First-principles data

Crystal, System, Theory, Remark, Initial-state contribution to the Ga 2p core-level shift relative to the mean line position inside defect-free GaN [eV], Final-state contribution to the Ga 2p binding-energy shift relative to the mean line inside defect-free GaN [eV]
pseudomorphic Al₀.₂₅Ga₀.₇₅N/GaN(0001), Ga atom (bonded to 3 N at 1.96 to 2.00 Å; 1.9 Å from the defect's centre; 0.9 Å into the Al0.25Ga0.75N from the interface at the N face (000-1) of GaN) at an N vacancy (charge 0; spin moment 1 μB; 1.6 Å into the Al0.25Ga0.75N from the interface at the N face (000-1) of GaN) in a stack, PBEsol ΔSCF on HSE06 geometries, atoms' shifts narrowly missed their lab check; one small model of the interface; the alloy is an ordered stand-in; includes this model's interface dipole, 0.30, -0.56